Calculated properties

crystal; space group; system; functional; remark; specific surface energy [J/m^2]
Cs2O; R-3m; (11-20) surface, 4.3 Å film; r2SCAN; doubtful: it includes the strain energy of another functional's geometry; 0.14
(11-20) NbSbF surface; R3m, no. 160; 7.6 Å slab; PBEsol; -; 0.44
(010) ordered Hf0.5Zr0.5H2 surface; C2/m, no. 12; 3.5 Å slab; PBE; -; 1.60
(110) chalcopyrite AgInS2 surface; I-42d, no. 122; 4.1 Å slab; PET-OMat-S+D3(BJ) (machine-learned potential); -; 0.49
WMo6; C2/m; (001) surface, 15.7 Å film; PET-OMAD-S (machine-learned potential); -; 3.29
(0001) C40 VSi2 surface; -; 8.4 Å slab; MACE-MPA-0 (machine-learned potential); -; 1.93
(0001) Ru surface; -; 6.4 Å slab; r²SCAN+SOC; doubtful: it includes the strain energy of another functional's geometry; 2.70
(001) Ni3In2Bi2 surface; C2/m, no. 12; 15.4 Å slab; MACE-MPA-0 (machine-learned potential); -; 0.56